{"formula": "Al4Te2SeS", "sg": "P3m1, trigonal", "case": "pressurized to 0.5 GPa", "xc": "PBE+D3(BJ)", "remark": "doubtful", "mean electronic relative permittivity": 7.876}
{"formula": "Al4P2AsSb", "sg": "Pmm2", "xc": "PBE", "remark": "doubtful", "mean electronic relative permittivity": 9.616, "long-wavelength refractive index (mean over directions)": 3.101}
{"formula": "Mg6CdZnS8", "sg": "Cmmm, orthorhombic", "xc": "LDA", "remark": "doubtful", "mean electronic relative permittivity": 6.544, "long-wavelength refractive index (mean over directions)": 2.558}
{"formula": "MgO", "sg": "F-43m, cubic", "xc": "PBEsol", "mean electronic relative permittivity": 3.072, "long-wavelength refractive index (mean over directions)": 1.753, "birefringence (extraordinary less ordinary index)": 0.000, "lab value": "MgO (Fm-3m): electronic permittivity 2.95 (table mostly at 300 K), refractive index 1.736 (visible spectrum)"}
{"formula": "Pb2F2ClBr", "sg": "P4mm", "case": "+3% uniaxial strain along [100]", "xc": "r²SCAN", "mean electronic relative permittivity": 4.448, "long-wavelength refractive index (mean over directions)": 2.109}
{"formula": "Y2ScInN4", "sg": "I-4m2, tetragonal", "case": "(001) biaxial strain, ε_∥ = +4.5%, ε_⊥ = 0", "xc": "PBE", "remark": "doubtful", "mean electronic relative permittivity": 10.43}
{"formula": "tetragonal HfO2", "case": "+4.5% shear, axes [001] and [100]", "xc": "PBEsol", "mean electronic relative permittivity": 5.117, "lab value": "unstrained HfO2 (phase not stated): electronic permittivity 4 (refractive index squared)"}
{"formula": "Cd3F2Br4", "sg": "I4/mmm, tetragonal", "case": "(001) biaxial strain, ε = +0.8%", "xc": "PBEsol", "mean electronic relative permittivity": 3.367}
{"formula": "ZrPCl", "sg": "P3m1", "xc": "LDA", "mean electronic relative permittivity": 10.38, "long-wavelength refractive index (mean over directions)": 3.221, "lowest optical phonon at the zone centre (negative if imaginary) [cm⁻¹]": 143.7}
{"formula": "CdZn3S3Se", "sg": "R3m, rhombohedral", "case": "(0001) biaxial strain, ε = +2%", "xc": "PBEsol", "remark": "doubtful", "mean electronic relative permittivity": 6.579, "long-wavelength refractive index (mean over directions)": 2.565}
{"formula": "LiAsO3", "sg": "R3m, rhombohedral", "xc": "PBE+D3(BJ)", "remark": "doubtful", "mean electronic relative permittivity": 3.236, "long-wavelength refractive index (mean over directions)": 1.799}
{"formula": "KBaPbNbO6", "sg": "F-43m, cubic", "xc": "PBEsol", "mean electronic relative permittivity": 5.719, "long-wavelength refractive index (mean over directions)": 2.392, "birefringence (extraordinary less ordinary index)": 0.000}